Calculated properties

According to r²SCAN+rVV10, the reaction WCl5 → WCl4* + Cl* on amorphous SiO2 with 4.1 OH per nm² (1.45 nm² cell) (remark: one patch of a glass that a learned potential made; the slab has a lower form) has a length of the new Cl-Si bond in the product of 2.06 Å.

At the r²SCAN+rVV10 level, the reaction SiH2Cl* → SiH2* + Cl* (decomposition of an adsorbed fragment; the group's Cl moves to a surface Si atom that is three or more bonds from its site, and its Si atom bonds to a surface Si atom that is two bonds from its site) at the two atoms of one dimer (Si-SiH2Cl and Si-Cl) on otherwise bare Si(001)-(2×1) strained −3.0% in plane (2.22 nm² cell) (remark: a state with two lone dangling bonds may have a lower, spin-polarized form) shows a length of the new Cl-Si bond in the product of 2.08 Å and a length of the new Si-Si bond in the product of 2.39 Å.